First-principles data

formula  space group  system  functional  remark  result
4H-SiC  P63mc  Mg on Si's site next to Si on C's site, 4H polytype, charge -1, spin 1/2, on the quasi-cubic site of C and the quasi-cubic site of Si, about C3v symmetry, nucleus: C with 4 Si at 1.87 to 1.89 Å, 5.8 Å from the atom with the most spin, mean of 6 alike  HSE06  -  isotropic ¹³C hyperfine coupling a 1.73 MHz; axial ¹³C hyperfine coupling b (A∥ = a + 2b) 0.33 MHz; net spin on the atom (in its Voronoi cell) 0.003 electrons; net p spin on the atom (in its PAW sphere) 0.001 electrons
C  Fd-3m  Y on C's site, charge +2, spin 3/2, about C3v symmetry, nucleus: C with 4 C at 1.51 to 1.57 Å and 1 Y at 2.39 Å, 1.51 Å from the atom with the most spin, mean of 3 alike  HSE06  the ground state is unsure  isotropic ¹³C hyperfine coupling a -4.51 MHz; axial ¹³C hyperfine coupling b (A∥ = a + 2b) 0.86 MHz; net spin on the atom (in its Voronoi cell) 0.008 electrons; net s spin on the atom (in its PAW sphere) -0.002 electrons; net p spin on the atom (in its PAW sphere) -0.004 electrons